{"compound": "MgCdS2", "space_group": "I4_1/amd, #141", "method": "HSE", "computed band gap [eV]": 1.84}